First-principles data

## Zr3GeO8 [I-42m]
r2SCAN results
remark: doubtful: it includes the strain energy of another functional's geometry
formation energy from the elements: -3.32 eV/atom

## Mg5S4Se [R3m]
PBE results
formation energy from the elements: -1.38 eV/atom

## iridium oxide [Pa-3]
PBE results
formation energy from the elements: -0.71 eV/atom
measured: IrO2 (P42/mnm): formation enthalpy -58 kcal/mol, or -0.838 eV/atom (298 K)

## Ba2RuTaO6 [P4/mmm]
r2SCAN results
remark: doubtful: it includes the strain energy of another functional's geometry
formation energy from the elements: -2.75 eV/atom